Computed values

According to r²SCAN+rVV10, zinc blende AlN doped with 41.7% Sc on the cation sites (fully relaxed, single Al28Sc20N48 SQS) has an effective coordination number (ECN) of Al of 4.0, a mean interatomic distance from Al to its bonded neighbors of 1.915 Å, an effective coordination number (ECN) of Sc of 4.0, a mean interatomic distance from Sc to its bonded neighbors of 2.077 Å, an effective coordination number (ECN) of N of 3.8 and a mean interatomic distance from N to its bonded neighbors of 1.965 Å.

At the scalar-relativistic ωB97M-V level, the K–Au pair (neutral atoms, isolated) (ΔE = E_pair − ΣE_atom, lowest electronic state identified) (remark: not checked against measurements) shows an energy relative to the separated atoms at R = 2.2 Å of -0.810 eV and an energy relative to the separated atoms at R = 2.4 Å of -1.761 eV.

At the ωB97M-V//PBE0-D3(BJ) level, the gas-phase reaction Y(OiPr)3 + H2O → Y(OH)(OiPr)2 + iPrOH (remark: not checked against measurements; the saddle lies below the separated products; the reactants first form a complex; the barrier from the reactants' complex may be much higher) shows a one-step enthalpic barrier at 298 K, measured from the isolated reactants of -80.8 kJ/mol, a Gibbs free energy of activation at 298 K and 1 bar (one step, relative to separated reactants) of -29 kJ/mol, a Gibbs free energy of activation at 500 K and 1 bar (one step, relative to separated reactants) of 8 kJ/mol and a Gibbs free energy of activation at 700 K and 1 bar (one step, relative to separated reactants) of 44 kJ/mol.

At the transition-state theory on r²SCAN-D4//PBE0-D3(BJ) level, the gas-phase reaction AlI3 + H2S → AlI2(SH) + HI (remark: not checked against measurements; the saddle lies below the separated products; the barrier from the reactants' complex may be much higher) shows a log10 of the reaction frequency per molecule (s⁻¹) in 100 Pa of co-reactant at 200 °C of 1.9, a log10 of the reaction frequency per molecule (s⁻¹) in 100 Pa of co-reactant at 300 °C of 2.1 and a log10 of the reaction frequency per molecule (s⁻¹) in 100 Pa of co-reactant at 400 °C of 2.3.

According to optB88-vdW//rev-vdW-DF2, the process MoO2(NH2)Br2(a) → MoO2(HBr)(NH)Br(a) on a β-Mo2N(001) slab terminated by Mo/N (remark: this method puts whole depositions too far uphill) has a reaction energy with each species adsorbed separately of 1.59 eV.

According to B3LYP-D4/C-PCM with no outer waters, the [Ru(OH)3(H2O)3]⁺ cation in water (octahedral, spin multiplicity 3) has a maximum harmonic frequency ω_max of 3795 cm^-1.

According to r2SCAN meta-GGA, an O atom (of a hydroxyl; neighbours Ga at 1.87 Å (which has 4 O), In at 2.21 Å (6 O); H at 0.991 Å; 0.99 Å from the defect) at interstitial H (charge +1; as a hydroxyl; nearest metals Ga at 2.4 Å, Ga at 2.5 Å, In at 2.5 Å, In at 2.6 Å and Zn at 3.3 Å) in amorphous InGaZnO4 (remark: such values missed their lab check; a learned potential made the glass) has a ¹⁷O NMR quadrupolar coupling parameter C_Q of 6.74 MHz and a quadrupolar asymmetry parameter ηQ of 0.65.

According to scalar-relativistic MP2, the P–Pd pair (neutral atoms, isolated) (collision: head-on, energy: CM frame, electronic state: lowest found) (remark: not checked against measurements) has a r_min at 1 eV of 1.649 Å, a r_min at 3 eV of 1.577 Å, a r_min at 10 eV of 1.430 Å, a r_min at 30 eV of 1.235 Å, a r_min at 100 eV of 0.999 Å and a r_min at 300 eV of 0.783 Å.

At the PBEsol on HSE06 geometries level, the model's 3 O atoms bonded to two Hf and one Si in the amorphous SiO2 on the channel's upper face in a stack of HfO2/SiO2 bilayer on (001) silicon (remark: atoms' shifts narrowly missed their lab check; one small model of the interface) shows a mean O 1s core-electron binding energy (CEBE) shift in the initial-state picture, relative to the mean CEBE inside the amorphous SiO2 atop the channel of 0.11 eV, a minimum initial-state O 1s core-level shift relative to the mean binding energy inside the amorphous SiO2 on the top surface of the channel of -0.09 eV and a maximum initial-state O 1s core-level shift relative to the mean line inside the amorphous SiO2 on the upper face of the channel of 0.38 eV.

At the HSE06 on r²SCAN geometries level, an O atom (bonded to 3 In; to 4 In without the defect; 3.22 Å from the defect) at an O vacancy (charge 0; the missing O was bonded to 3 In and 1 Ga; nearest metals Ga at 1.6 Å, In at 1.8 Å, In at 2.4 Å, In at 2.7 Å and In at 3.4 Å) in amorphous In-Ga-Zn oxide (In:Ga:Zn = 3:1:1) (remark: such values missed their lab check; a learned potential made the glass) shows a ¹⁷O NMR quadrupolar coupling parameter C_Q of 4.52 MHz.

At the r²SCAN-D4//ωB97X-D3(BJ) level, the reaction NiCl2(C2H4)(g) + e⁻ → NiCl(C2H4)(g) + Cl⁻(g) (remark: not checked against measurements) shows a thermodynamic threshold (T = 0 K) of -0.86 eV.

At the r2SCAN meta-GGA level, a Ga atom (bonded to 4 O at 1.83 to 1.87 Å) (the highest in coupling of 3 such) in glassy Ga2O3 (defect-free, melt-quenched sample 4) (remark: such values missed their lab check; a learned potential made the glass) shows a ⁷¹Ga quadrupole coupling constant (C_Q) of 31.2 MHz and a quadrupolar asymmetry parameter ηQ of 0.33.